First-principles data

BLYP gives InBN2 (P-4m2) (+1.5% biaxial strain in the (110) plane, other dimensions held) a theoretical VBM–CBM gap of 0.84 eV.